Calculated properties

With HSE06, we obtain for rhombohedral Cd3MgS2Se2 (space group R3m) a density of 4.569 g/cm³, a mean distance to the nearest neighbour of 2.549 Å, a lattice constant a of 4.220 Å, a lattice constant c of 41.27 Å and a mean distance from the Mg site to its first shell of neighbours of 2.443 Å. With vdW-DF2, we obtain for monoclinic Ni2MnRhSe8 (space group C2/m) (at 4 GPa) (remark: not the ground state) a density of states within about 0.4 eV of the Fermi level of 0.457 states/eV per atom, a spin polarisation near the Fermi level of -15.94 % and a largest spin moment on one atom of 2.557 μB. Calculations on monoclinic TaMg2N3 (space group C2/c) (+0.75% uniaxial strain along [010]) with mBEEF yield a hole mass (harmonic mean over directions) of 0.608 m_e, an energy relative to the unstrained cell of 0.213 meV/atom and a uniaxial stress, positive in tension of 0.980 GPa. Calculations on rhombohedral Na8SF6 (space group R-3) (on the lattice of Ag8SF6) with r²SCAN (remark: doubtful) yield a hole mass (harmonic mean over directions) of 5.990 m_e. Calculations on monoclinic Bi2FeF8 (space group C2/m) with PBEsol yield a bulk modulus of 74 GPa. Calculations on orthorhombic Ga2InPd2RuMg3 (space group Amm2) with HISS yield a theoretical band gap of 0.00 eV. With B1WC, we obtain for GaAlSe2 (space group P-6m2) (on the lattice of GaAlTe2) a theoretical smallest direct gap of 1.022 eV. Calculations on rhombohedral SnHf3O8 (space group R-3m) (at 15 GPa) with r²SCAN (remark: doubtful: two programs disagree under PBEsol) yield an electron effective mass of 0.99 m_e.